Simulation summary

* ScNiSi2 (space group Cmcm, orthorhombic), (001) face, ISPIN = 1: r²SCAN surface energy γ 1.56 J m⁻²
* V4Pd (space group I4/m, tetragonal), (100) face: r2SCAN+rVV10 surface energy γ 2.72 J m⁻²